With r2SCAN meta-GGA, we obtain for CuCaN in P4₂/mmc, No. 131 an avg. Bader charge (Ca) of 1.44 e, an avg. Bader charge (Cu) of 0.22 e and an avg. Bader charge (N) of -1.66 e.
Calculations on NbHfAs in Pnma, No. 62 with r2SCAN meta-GGA yield an avg. Bader charge (Hf) of 1.29 e, an avg. Bader charge (Nb) of 0.36 e and an avg. Bader charge (As) of -1.65 e.
Calculations on Sn₂Cr₃Mn₃O₁₆ in Cm, No. 8 with r2SCAN+U yield an avg. Bader charge (Mn) of 2.00 e, an avg. Bader charge (Cr) of 2.07 e, an avg. Bader charge (Sn) of 2.60 e and an avg. Bader charge (O) of -1.09 e.
With r2SCAN meta-GGA, we obtain for GaZnNb₄ in P4/mcc, No. 124 an avg. Bader charge (Nb) of 0.55 e, an avg. Bader charge (Zn) of -1.07 e and an avg. Bader charge (Ga) of -1.11 e.
Calculations on GaZr₂Hf in P4/mmm, No. 123 with r2SCAN meta-GGA yield an avg. Bader charge (Hf) of 0.35 e, an avg. Bader charge (Zr) of 0.57 e and an avg. Bader charge (Ga) of -1.49 e.
Calculations on CuNiBaSi in P6₃mc, No. 186 with r2SCAN meta-GGA yield an avg. Bader charge (Ba) of 1.16 e, an avg. Bader charge (Ni) of -0.52 e, an avg. Bader charge (Cu) of -0.33 e and an avg. Bader charge (Si) of -0.31 e.
Calculations on PdRh₃Y₄ in P4/mmm, No. 123 with r2SCAN meta-GGA yield an avg. Bader charge (Y) of 1.62 e, an avg. Bader charge (Rh) of -1.67 e and an avg. Bader charge (Pd) of -1.46 e.
Calculations on AgCo₄Sc₅ in P4/mmm, No. 123 with r2SCAN meta-GGA yield an avg. Bader charge (Sc) of 1.43 e, an avg. Bader charge (Co) of -1.50 e and an avg. Bader charge (Ag) of -1.17 e.
Calculations on SnCrCuSe₄ in Imma, No. 74 with r2SCAN meta-GGA yield an avg. Bader charge (Cu) of 0.48 e, an avg. Bader charge (Cr) of 1.27 e, an avg. Bader charge (Sn) of 1.36 e and an avg. Bader charge (Se) of -0.78 e.
With r2SCAN+rVV10, we obtain for PdNaH₂F₈ in P1̄, No. 2 an avg. Bader charge (Na) of 0.92 e, an avg. Bader charge (Pd) of 2.08 e, an avg. Bader charge (H) of 0.75 e and an avg. Bader charge (F) of -0.56 e.
With r2SCAN meta-GGA, we obtain for RuAcLa₃ in C2/m, No. 12 an avg. Bader charge (La) of 0.55 e, an avg. Bader charge (Ac) of 0.38 e and an avg. Bader charge (Ru) of -2.03 e.
Calculations on Bi₆MgO₁₆S₂ in C2, No. 5 with r2SCAN meta-GGA yield an avg. Bader charge (Bi) of 1.97 e, an avg. Bader charge (Mg) of 1.78 e, an avg. Bader charge (S) of 4.06 e and an avg. Bader charge (O) of -1.36 e.
With r2SCAN meta-GGA, we obtain for AgNbAs₂O₈ in P3̄m1, No. 164 an avg. Bader charge (Ag) of 0.76 e, an avg. Bader charge (Nb) of 3.00 e, an avg. Bader charge (As) of 2.90 e and an avg. Bader charge (O) of -1.19 e.
With r2SCAN meta-GGA, we obtain for ZnRhZrMg in F4̄3m, No. 216 an avg. Bader charge (Mg) of 1.57 e, an avg. Bader charge (Zr) of 1.46 e, an avg. Bader charge (Rh) of -2.12 e and an avg. Bader charge (Zn) of -0.91 e.
Calculations on Na2ZnPtO4 in P2/m with r2SCAN meta-GGA yield an avg. Bader charge (Na) of 0.87 e, an avg. Bader charge (Zn) of 1.30 e, an avg. Bader charge (Pt) of 1.52 e and an avg. Bader charge (O) of -1.14 e.
Calculations on Ag₂CeCaCl₈ in P2/m, No. 10 with r2SCAN+rVV10 yield an avg. Bader charge (Ag) of 0.69 e, an avg. Bader charge (Ca) of 1.60 e, an avg. Bader charge (Ce) of 2.19 e and an avg. Bader charge (Cl) of -0.65 e.
With r2SCAN+U, we obtain for CoCu₃Cl₂F₆ in C2/m, No. 12 an avg. Bader charge (Cu) of 1.30 e, an avg. Bader charge (Co) of 1.57 e, an avg. Bader charge (Cl) of -0.50 e and an avg. Bader charge (F) of -0.74 e.
Calculations on Al₅Na₁₇O₁₆ in Cm, No. 8 with r2SCAN meta-GGA yield an avg. Bader charge (Na) of 0.86 e, an avg. Bader charge (Al) of 2.54 e and an avg. Bader charge (O) of -1.70 e.
Calculations on PtMgLa₃ in C2/m, No. 12 with r2SCAN meta-GGA yield an avg. Bader charge (La) of 0.91 e, an avg. Bader charge (Mg) of -0.74 e and an avg. Bader charge (Pt) of -1.98 e.
Calculations on Ag8GeS6 in Pna21 with r2SCAN meta-GGA yield an avg. Bader charge (Ag) of 0.40 e, an avg. Bader charge (Ge) of 1.43 e and an avg. Bader charge (S) of -0.77 e.
Calculations on Ta2PdSe4S2 in C2/m with r2SCAN+rVV10 yield an avg. Bader charge (Pd) of 0.13 e, an avg. Bader charge (Ta) of 1.95 e, an avg. Bader charge (Se) of -0.57 e and an avg. Bader charge (S) of -0.88 e.
Calculations on HfEuF₇ in P2₁, No. 4 with r2SCAN meta-GGA yield an avg. Bader charge (Eu) of 2.38 e, an avg. Bader charge (Hf) of 2.94 e and an avg. Bader charge (F) of -0.76 e.
With r2SCAN meta-GGA, we obtain for IrCoLa₂ in Amm2, No. 38 an avg. Bader charge (La) of 1.26 e, an avg. Bader charge (Co) of -0.79 e and an avg. Bader charge (Ir) of -1.72 e.
With r2SCAN meta-GGA, we obtain for Co₂Fe₇ in P3̄m1, No. 164 an avg. Bader charge (Fe) of 0.07 e and an avg. Bader charge (Co) of -0.26 e.
Calculations on C₈H₁₀FN₃O₅ in P2₁, No. 4 with r2SCAN+rVV10 yield an avg. Bader charge (C) of 0.88 e, an avg. Bader charge (H) of 0.24 e, an avg. Bader charge (O) of -1.19 e, an avg. Bader charge (N) of -0.94 e and an avg. Bader charge (F) of -0.68 e.
Calculations on Tl3Cu2CrF9 in C2/m with r2SCAN+U yield an avg. Bader charge (Tl) of 0.89 e, an avg. Bader charge (Cu) of 1.14 e, an avg. Bader charge (Cr) of 2.04 e and an avg. Bader charge (F) of -0.78 e.
With r2SCAN meta-GGA, we obtain for In₂Mg₃La in Immm, No. 71 an avg. Bader charge (La) of 1.21 e, an avg. Bader charge (Mg) of 1.29 e and an avg. Bader charge (In) of -2.49 e.
With r2SCAN meta-GGA, we obtain for In₄Ca₉H in I4/m, No. 87 an avg. Bader charge (Ca) of 1.26 e, an avg. Bader charge (In) of -2.61 e and an avg. Bader charge (H) of -0.88 e.
Calculations on La₄SiBiTe₂ in P2/m, No. 10 with r2SCAN+rVV10 yield an avg. Bader charge (La) of 1.56 e, an avg. Bader charge (Si) of -1.94 e, an avg. Bader charge (Bi) of -1.58 e and an avg. Bader charge (Te) of -1.35 e.
Calculations on Cs₂NaBiCl₆ (cesium sodium bismuth chloride) in R3̄, No. 148 with r2SCAN+rVV10 yield an avg. Bader charge (Cs) of 0.89 e, an avg. Bader charge (Na) of 0.88 e, an avg. Bader charge (Bi) of 1.77 e and an avg. Bader charge (Cl) of -0.74 e.
With r2SCAN meta-GGA, we obtain for Ga₃Pt₁₂Co in P4/mmm, No. 123 an avg. Bader charge (Co) of 0.82 e, an avg. Bader charge (Pt) of -0.32 e and an avg. Bader charge (Ga) of 0.99 e.
Calculations on FeMn₃Ti₂ in R3̄m, No. 166 with r2SCAN meta-GGA yield an avg. Bader charge (Ti) of 1.26 e, an avg. Bader charge (Mn) of -0.55 e and an avg. Bader charge (Fe) of -0.86 e.